Task: estimate the r2SCAN+rVV10 result for a (101)-oriented surface of tetragonal In2BiP (I-42d, #122).
Answer: surface energy 0.68 J/m2